Simulation summary

## Sn$_2$ClF$_3$ (P2$_1$/m)
r2SCAN+rVV10 shifted to the HSE06 gap results
refractive index at long wavelengths: 1.95
electronic permittivity: 3.79
refractive index at 589 nm: 2.02
birefringence at long wavelengths: 0.115
birefringence at 589 nm: 0.132
Abbe number: 18

## Tl$_2$Zn$_2$CrSe$_4$ (C2/m)
r2SCAN+rVV10 shifted to the HSE06 gap results
refractive index at long wavelengths: 2.79
electronic permittivity: 7.77
refractive index at 589 nm: 3.14
birefringence at long wavelengths: 0.103
birefringence at 589 nm: 0.282
onset of direct absorption at 1 per μm: 2.27 eV

## BaNp$_2$F$_8$ (C2/m)
r2SCAN shifted to the HSE06 gap results
refractive index at long wavelengths: 1.62
electronic permittivity: 2.61
refractive index at 589 nm: 1.63
birefringence at long wavelengths: 0.043
birefringence at 589 nm: 0.049
Abbe number: 54

## PuSbO$_4$(OH)$_2$ (P$\bar{1}$)
r2SCAN shifted to the HSE06 gap results
refractive index at long wavelengths: 2.06
electronic permittivity: 4.24
refractive index at 589 nm: 2.14
birefringence at long wavelengths: 0.345
birefringence at 589 nm: 0.400
onset of direct absorption at 1 per μm: 2.78 eV